formula, space group, case, method, remark, result
Sn3Si7, Cm, "neutral Sn vacancy (site 3 of 3), 30-atom cell", r2SCAN+rVV10, -, computed gap between the highest occupied and lowest unoccupied levels 0.000 eV
BiSbSe₂Te, -, "neutral Te monovacancy (next to 4 Bi and 2 Sb) in a sheet, 20-atom cell", GGA-PBE, -, computed gap between the highest occupied and lowest unoccupied levels 0.000 eV
SiGe, P63mc, "Sb substituting for Si (site 2 of 2), 1 in 16", AM05, -, computed gap between the highest occupied and lowest unoccupied levels 0.000 eV
Si₃CGe₂, "P3m1, #156", -, WC, -, computed gap between the highest occupied and lowest unoccupied levels 0.000 eV
BiSb7, R3m, "neutral Sb vacancy (site 1 of 3), 32-atom cell", GGA-PBE, -, computed gap between the highest occupied and lowest unoccupied levels 0.000 eV
Ta2Nb4AsP5, Cm, "neutral As-on-P antisite (site 2 of 5), 36-atom cell", r²SCAN, -, computed gap between the highest occupied and lowest unoccupied levels 0.000 eV
ordered In₀.₈Al₀.₂Sb, "Cm, #8", "neutral In monovacancy (site 1 of 4), 30-atom cell", HSE, "doubtful: the step to a band edge, which was taken from another method's bands, may not hold here", computed gap between the highest occupied and lowest unoccupied levels 0.000 eV
cesium potassium chloride CsK₅Cl₆, "C2/m, #12", "Te-on-Cl substitution (next to 6 K), 5.56% Te", mBJ, -, computed gap between the highest occupied and lowest unoccupied levels 2.118 eV
Sr₆SiGeO₂, "Imm2, #44", -, DFT-LDA, -, computed gap between the highest occupied and lowest unoccupied levels 0.060 eV
Sn₃Ge₄Si₅, "P3m1, #156", "As-on-Ge substitution (site 4 of 4), 1 in 12", r²SCAN, -, computed gap between the highest occupied and lowest unoccupied levels 0.000 eV
In3AsSb2, Imm2, "S substituting for Sb (site 1 of 2), under -0.75% of biaxial strain in the (100) plane ({110} on the underlying cubic axes), 25% S", DFT-LDA, -, computed gap between the highest occupied and lowest unoccupied levels 0.000 eV
cubic ZrBaO₃, "Pm3̄m, #221", "Sc-on-Zr substitution, 1 in 8", HSE, -, computed gap between the highest occupied and lowest unoccupied levels 0.000 eV
ordered MoSe₀.₇₅S₁.₂₅, "Cm, #8", "Sc-on-Mo substitution (site 2 of 4), 25% Sc", PBE+D3(BJ), -, computed gap between the highest occupied and lowest unoccupied levels 0.000 eV
ordered Sn₀.₂₅Ge₀.₇₅, "P6₃mc, #186", "P-on-Ge substitution (next to 3 Ge and 1 Sn), 1 in 24", GGA-PBEsol, -, computed gap between the highest occupied and lowest unoccupied levels 0.000 eV
YNbO4, P21, "neutral Nb vacancy, 24-atom cell", HSE06@PBE, -, computed gap between the highest occupied and lowest unoccupied levels 2.474 eV; M_tot per cell 3 Bohr magnetons; largest local spin magnetic moment μ_spin 0.383 Bohr magnetons
Al₃As₂Sb, "P3m1, #156", "neutral Al-on-Sb antisite defect, 24-atom cell", PBE+D3(BJ), -, computed gap between the highest occupied and lowest unoccupied levels 0.000 eV